Simulation summary

At the r2SCAN meta-GGA level, a neutral Nb antisite on the vanadium site in NbVP (space group P31m) (supercell size: 27 atoms) shows an electronic DOS in a window of about ±0.4 eV centered on the Fermi energy of 0.582 states/eV per atom.